B2NP (space group P-4m2), at 4 GPa by HSE => lowest zone-centre optic mode frequency (negative when imaginary) 433.4 cm^-1
CdSc$_2$S$_4$ (space group P$\bar{4}$2m, No. 111), using the CdAl$_2$S$_4$ cell parameters by r²SCAN (remark: without LO-TO splitting) => highest optical phonon frequency at Γ 416 cm^-1
Mg6ZrTe8 (space group Fm-3m) by r²SCAN => theoretical density 4.987 g/cc, ⟨d$_{NN}$⟩ 2.955 Å, length of lattice vector a 11.88 Å, average distance from the Te site to the atoms in its nearest-neighbour shell 2.965 Å
K4NiSb2S8 (space group P-1) by HISS+SOC => electron effective mass 1.31 m_0
Mg$_2$Cd$_3$S$_3$Se$_2$ (space group R3m, No. 160) by r²SCAN (remark: without LO-TO splitting) => highest optical phonon frequency at Γ 363 cm^-1
BaYSe$_2$F (space group P4/mmm, No. 123), under biaxial strain of -2% in the (001) plane by GW (G0W0@r²SCAN) => calculated minimum direct band gap 3.331 eV
BaSr$_3$Pd (space group Pm$\bar{3}$m, No. 221) by SCAN+rVV10 => mean atomic volume 45.6 A^3/atom
WV$_2$C$_2$ (space group R$\bar{3}$m, No. 166) by r²SCAN => mean atomic volume 10.7 A^3/atom
W$_3$Se$_2$Te$_4$ (space group P$\bar{6}$m2, No. 187), uniaxial strain ∥ [0001]: -2.4%, transverse dimensions constant by r²SCAN+rVV10 => strain energy 2.163 meV atom⁻¹, tension-positive uniaxial stress -1.267 GPa
CoAuBi$_3$ (space group P2$_1$/m, No. 11), under biaxial strain of +1% in the (001) plane by r²SCAN => lowest zone-centre optic mode frequency (negative when imaginary) 27.29 cm^-1
CsErS$_2$ (space group R$\bar{3}$m, No. 166), under biaxial strain of -2.4% in the (0001) plane by PET-OMat-S (machine-learned potential) (remark: without LO-TO splitting) => highest optical phonon frequency at Γ 278 cm^-1
Ca5VO6 (space group C2/m), +2% uniaxial strain along [010] by r²SCAN (remark: not the ground state; without LO-TO splitting) => highest optical phonon frequency at Γ 485 cm^-1
antiperovskite Ni$_3$ZnC, (001) in-plane biaxial strain of +1.6%, no out-of-plane cell relaxation by r²SCAN => average DOS within approximately ±0.2 eV of the Fermi level 0.929 states/eV per atom, strain energy 8.101 meV atom⁻¹, mean in-plane stress σ$_∥$ (positive = tensile) 7.396 GPa
NbPt$_2$ (space group Immm, No. 71), uniaxial strain ε = +2% along [010] by CHGNet 0.3.0 (machine-learned potential) => lowest zone-centre optic mode frequency (negative when imaginary) 20.60 cm^-1
Al$_3$NP$_2$ (space group P6$_3$mc, No. 186) by GGA-PBEsol => lowest zone-centre optic mode frequency (negative when imaginary) 56.73 cm^-1
HfTaV (space group Imma) by HISS+SOC (remark: doubtful: the cells may be in different spin or electronic states, so their differences needn't come from the stated change) => average DOS within approximately ±0.2 eV of the Fermi level 0.889 states/eV per atom